Simulation summary

When SnSi3Ge4 (Amm2) is calculated with PBE, the longest distance from Ge to its first shell of neighbours is 2.612 Å.
When Si4CGe3 (Amm2) (+1.5% uniaxial strain along [100]) is calculated with PBEsol, the longest distance from Ge to its first shell of neighbours is 2.443 Å.
We ran PBEsol on Ni4Si3Ge (Pm) (-2.4% biaxial strain in the (010) plane) and found that its longest distance from Ge to its first shell of neighbours is 2.732 Å and its strain normal to the (010) plane is 3.183 %.
We ran PBEsol on Pt4GeSi3 (Pm) (+1% biaxial strain in the (010) plane) and found that its longest distance from Ge to its first shell of neighbours is 2.911 Å and its strain normal to the (010) plane is -1.217 %.
We ran PBE on orthorhombic MgGeN2 (Pna21) (-2.25% biaxial strain in the (001) plane) and found that its longest distance from Ge to its first shell of neighbours is 1.881 Å and its strain normal to the (001) plane is 1.313 %.
We ran PBEsol on GeSiO4 (Cmmm) (-1.2% uniaxial strain along [001]) and found that its longest distance from Ge to its first shell of neighbours is 1.933 Å and its mean transverse strain is 0.392 %.
When Ge2Si (Imm2) (at 8 GPa) is calculated with PBEsol, the longest distance from Ge to its first shell of neighbours is 2.384 Å and the change in volume is -8.190 %.
We ran PBEsol on GeSi3 (Pmn21) (+0.75% biaxial strain in the (001) plane) and found that its longest distance from Ge to its first shell of neighbours is 2.410 Å and its strain normal to the (001) plane is -0.593 %.
We ran PBE+D3(BJ) on SnGeSSe3 (Pm) (+0.8% biaxial strain in the (001) plane) and found that its longest distance from Ge to its first shell of neighbours is 2.627 Å and its strain normal to the (001) plane is -1.120 %.
We ran r²SCAN on Zn2SnGeO6 (C2/m) (+1% uniaxial strain along [001]) and found that its longest distance from Ge to its first shell of neighbours is 1.982 Å and its mean transverse strain is -0.139 %.
We ran PBE on TaWMo2Ge4Si4 (Imm2) (at 10 GPa) and found that its longest distance from Ge to its first shell of neighbours is 2.719 Å and its change in volume is -4.878 %.
When SnGeSi2O8 (P1) (-3% biaxial strain in the (001) plane) is calculated with r²SCAN, the longest distance from Ge to its first shell of neighbours is 1.755 Å and the strain normal to the (001) plane is 1.181 %.
We ran PBEsol on Sn3Ge3N8 (Pm) (-1% biaxial strain in the (001) plane) and found that its longest distance from Ge to its first shell of neighbours is 1.898 Å and its strain normal to the (001) plane is 0.777 %.
When Cu12Sn2SiGe (Fmm2) (-2% biaxial strain in the (010) plane) is calculated with PBE, the longest distance from Ge to its first shell of neighbours is 2.857 Å and the strain normal to the (010) plane is 2.832 %.
We ran PBE on SnGeSi6 (Cm) (+1.6% biaxial strain in the (010) plane) and found that its longest distance from Ge to its first shell of neighbours is 2.485 Å and its strain normal to the (010) plane is -0.701 %.
When Y2GeO5 (C2/c) (-0.8% biaxial strain in the (001) plane) is calculated with PBE, the longest distance from Ge to its first shell of neighbours is 1.782 Å and the strain normal to the (001) plane is 1.041 %.